Simulation summary

When a 2D sheet of indium monotelluride (2L, θ = 180°, Te atop Te) is calculated with r2SCAN, the ionisation energy is 5.43 eV.
We ran LDA on a 2D sheet of B₂S₂Te (bilayer, parallel stacking, S over S) and found that its average DOS within approximately ±0.2 eV of the Fermi level is 0.313 states/eV per atom.
When Mg₃Zn₃S₂Se₄ (No. 31) (2/2 superlattice) is calculated with PBEsol, the effective mass of electrons is 0.16 m₀.
We ran PET-OMat-S (machine-learned potential) on ordered CdTe₀.₂₅S₀.₂₅Se₀.₅ (No. 156) (1/1 superlattice) and found that its θD from elastic constants is 182.0 K.